Simulation summary

According to r2SCAN ΔSCF on r2SCAN+rVV10 geometries, a surface Ge atom (bonded to 3 Si, and to Ta of the adsorbate; 0.4 Å below the adsorbate-free surface's top heavy atom) beside intact adsorbed TaCl5 on clean Si0.5Ge0.5(100)-p(2×2) with buckled dimers (0.82 nm⁻² coverage) (remark: its lab check passed, but had no case like this; one random arrangement of the alloy; partly dissociated, with a bond stretched by over 18%; a 3p hole stands in for the 3d one) has a BE(Ge 3d5/2) relative to E_vac of the surface prior to adsorption (single-line experimental calibration) of 33.70 eV, a ΔEB(Ge 3d5/2) relative to the substrate line of -0.22 eV, a Ge 3d5/2 CLS in the initial-state approximation, relative to the substrate peak of -0.24 eV and a final-state (screening) contribution to the Ge 3d5/2 binding energy shift from the substrate line of 0.02 eV.